Calculated properties

amorphous form of InGaZnO4, O atom (bonded to 2 Ga and 1 Zn; 2.83 Å from the defect) at an O vacancy holding two H (charge +2; as one H on metal and a hydroxyl; the missing O was bonded to 1 In, 1 Ga and 1 Zn; nearest metals Ga at 1.8 Å, In at 2.4 Å, Zn at 2.5 Å, Zn at 3.0 Å and Ga at 3.6 Å) by LAK on r2SCAN geometries (remark: such values missed their lab check; a learned potential made the glass) → ¹⁷O QCC (C_Q) 4.49 MHz